Calculated properties

With rev-vdW-DF2//r2SCAN+rVV10, we obtain for the reaction [C6H5O3P]H* + Ru(EtCp)2 → [C6H5O3P]Ru(EtCp)* + EtCpH (Ru(EtCp)2 = bis(ethylcyclopentadienyl)ruthenium) at a full inhibitor layer of phenylphosphonic acid (bound by PhPO3H2 → PC6H6O3* + ½ H2; 4.5 per nm²), less one molecule per cell, on bare TiN(100) (1.78 nm² cell) (remark: not checked against measurements) a reaction energy before product desorption, relative to the separated reactants of 2.24 eV and a reaction energy from the separated reactants to the separated products of 2.66 eV.
Calculations on the reaction C6H15O3Si* + H2 → Si(nPr)(OMe)3 + H* at a full inhibitor layer of trimethoxy(propyl)silane (bound by Si(nPr)(OMe)3 → SiC6H15O3* + ½ H2; 1.8 per nm²) on pristine Pt(111) (1.67 nm² cell) with r2SCAN+rVV10 (remark: this method missed its lab check on layers' densities and losses) yield a reaction energy before product desorption, relative to the separated reactants of -0.83 eV, a reaction energy from the separated reactants to the separated products of 0.48 eV and a reaction energy for desorption of the gaseous product of 1.31 eV.
With rev-vdW-DF2//r2SCAN+rVV10, we obtain for the reaction O-H* + MoCl5 → O-MoCl4* + HCl at a full inhibitor layer of butanethiol (bound by BuSH + OH* → C4H9S* + H2O; 5.8 per nm²), less one molecule per cell, on hydroxylated hexagonal La2O3(0001), with 10.0 OH per nm² (1.20 nm² cell) (remark: not checked against measurements; the slab has a lower form; the surface has many forms, and lower ones may exist) a reaction energy from the separated reactants to the separated products of -0.27 eV.
Calculations on the reaction N-H* + RuO4 → N-RuO3(OH)* on Cl- and NH-capped β-Si3N4(0001) (6.0 and 6.0 sites/nm², respectively) (1.50 nm² cell) with HSE06-D3(BJ)//r2SCAN+rVV10 (remark: not checked against measurements) yield a reaction energy before product desorption, relative to the separated reactants of 2.94 eV.
Calculations on the reaction [C4H9S]* + ZrCl4 → Cl* + [C4H9S]ZrCl3* at a full inhibitor layer of butanethiol (bound by BuSH → C4H9S* + ½ H2; 6.1 per nm²), less one molecule per cell, on bare W(110) (1.48 nm² cell) with rev-vdW-DF2//r2SCAN+rVV10 (remark: not checked against measurements; the reference layer relaxed to a lower form) yield a reaction energy before product desorption, relative to the separated reactants of -1.20 eV and a reaction energy from the separated reactants to the separated products of 1.53 eV.
Calculations on the reaction Ru(EtCp)2 → C14H17Ru* + H* (by C-H scission, on the surface's metal atoms; Ru(EtCp)2 = bis(ethylcyclopentadienyl)ruthenium) on bare W2N(001) (tetragonal, β-Mo2N-type) (1.46 nm² cell) with RPBE//r2SCAN+rVV10 (remark: not checked against measurements; its electronic state is in doubt; the slab has a lower form) yield a reaction energy from the separated reactants to the adsorbed products, with the surface annealed of -0.80 eV.
With HSE06-D3(BJ)//r2SCAN+rVV10, we obtain for the reaction O-H* + RuO4 → O-RuO3(OH)* at a full inhibitor layer of (dimethylamino)dimethyl(octyl)silane (bound by SiMe2(nOct)(NMe2) + H* → SiC10H23* + C2H7N; 2.8 per nm²) on amorphous SiO2 with 4.1 OH/nm² (1.45 nm² cell) (remark: not checked against measurements; its electronic state is in doubt; one patch of a glass that a learned potential made; the slab has a lower form) a reaction energy before product desorption, relative to the separated reactants of 1.44 eV.
Calculations on the reaction Ru(tmm)(CO)3 → Ru(tmm)(CO)2* + CO* (Ru(tmm)(CO)3 = tricarbonyl(trimethylenemethane)ruthenium) at a full inhibitor layer of p-toluidine (bound by toluidine → C7H8N* + ½ H2; 1.9 per nm²), less one molecule per cell, on pristine Ru(0001) (1.57 nm² cell) with optB88-vdW//r2SCAN+rVV10 (remark: not checked against measurements) yield a reaction energy before product desorption, relative to the separated reactants of -3.41 eV.